Computed values

- MnP-type rhodium silicide: r2SCAN energy width of the hyperbolic regime 0.34 eV, metric chroma (C*) 6, lightness L* 72, CIE a* 0.00, CIELAB b* -6, lowest principal plasma energy 1.22 eV
- HfTaN (P4/nmm): r2SCAN energy width of the hyperbolic regime 0.00 eV, metric chroma (C*) 18, lightness L* 77.6, CIE a* -1, CIELAB b* 18, lowest principal plasma energy 5.11 eV
- La2C3 (I-43d): r2SCAN energy width of the hyperbolic regime 0.00 eV, metric chroma (C*) 20, lightness L* 68, CIE a* -8, CIELAB b* 18.2, lowest principal plasma energy 1.41 eV
- La2Pd5Ga3 (Ibam): r2SCAN energy width of the hyperbolic regime 0.00 eV, metric chroma (C*) 3, lightness L* 77, CIE a* 3, CIELAB b* 2, lowest principal plasma energy 2.51 eV
- ScNb2C3 (Pnma): r2SCAN energy width of the hyperbolic regime 0.00 eV, metric chroma (C*) 2, lightness L* 70, CIE a* -1, CIELAB b* -2, lowest principal plasma energy 3.54 eV
- Ag3Al4 (R-3m): r2SCAN+D4 energy width of the hyperbolic regime 0.00 eV, metric chroma (C*) 0.0, lightness L* 91, CIE a* 0.00, CIELAB b* 0.0, lowest principal plasma energy 5.86 eV
- CaLa2Sb2 (I4/mmm): r2SCAN+rVV10 energy width of the hyperbolic regime 0.00 eV, metric chroma (C*) 10, lightness L* 65.6, CIE a* -4, CIELAB b* -9, lowest principal plasma energy 0.69 eV
- Ba4GaO (P2_1/m): r2SCAN energy width of the hyperbolic regime 0.00 eV, metric chroma (C*) 6, lightness L* 72, CIE a* 1, CIELAB b* 6, lowest principal plasma energy 1.31 eV
- Sc11Ni4Al9 (Cmmm): r2SCAN energy width of the hyperbolic regime 0.00 eV, metric chroma (C*) 2, lightness L* 78, CIE a* 1, CIELAB b* 1, lowest principal plasma energy 1.51 eV
- Sc4IrIn3 (P4/mmm): r2SCAN energy width of the hyperbolic regime 0.00 eV, metric chroma (C*) 3, lightness L* 75, CIE a* -2, CIELAB b* 3, lowest principal plasma energy 2.72 eV
- CuSn2Sb3 (R3m): r2SCAN+rVV10 energy width of the hyperbolic regime 0.00 eV, metric chroma (C*) 2, lightness L* 95, CIE a* 0.00, CIELAB b* 2, lowest principal plasma energy 7.19 eV
- ordered In0.5Ga0.5Bi (P-4m2): r2SCAN+rVV10 energy width of the hyperbolic regime 0.00 eV, metric chroma (C*) 7, lightness L* 87, CIE a* -3, CIELAB b* 6, lowest principal plasma energy 2.80 eV